{"formula": "Ca2AuGe", "sg": "P21/m", "xc": "r2SCAN", "ħω_p (intraband, unscreened) [eV]": 2.60, "lowest principal unscreened plasma frequency [eV]": 1.58, "lowest volume plasmon energy E_p [eV]": 11.71, "quasi-static Q_LSPR (−ε_1/ε_2) at 633 nm": 0.15, "solar absorptance at zero transmittance [%]": 50, "luminous transmittance of a 10 nm thick film [%]": 33}
{"formula": "Na₅TbW₄O₁₆", "sg": "I4₁/a", "xc": "HSE06", "remark": "4f levels left out", "calculated band gap [eV]": 6.20}